DFT results

ScAu4In (Cmmm) | r²SCAN | absorption cross section per unit volume of a small sphere in water from 400 to 700 nm 13 μm²/μm³ | absorption cross section per unit volume of a small sphere in water from 700 to 1350 nm 5.8 μm²/μm³
Ca3La3(BO3)5 (P63mc) | r²SCAN | modulus of rigidity 60.8 GPa | E 156 GPa | Poisson ratio 0.28 | density 4.50 g cm⁻³ | bulk modulus (K) 120 GPa | universal anisotropic index 0.08
RbCuTiSe2S (Cmcm) | r²SCAN | solar absorptance of an opaque sample 66 % | light transmittance τv of a 10 nm layer 63 % | hyperbolic window width 0.00 eV | interband ε2 averaged over 800–2500 nm 7.5
MgCo2Sn4 (R-3m) | r²SCAN | interband imaginary permittivity ε″ at 0.5 eV 50 | interband imaginary permittivity ε″ at 0.75 eV 43 | interband imaginary permittivity ε″ at 1 eV 25 | interband imaginary permittivity ε″ at 1.25 eV 21 | interband imaginary permittivity ε″ at 1.5 eV 19 | interband imaginary permittivity ε″ at 2 eV 14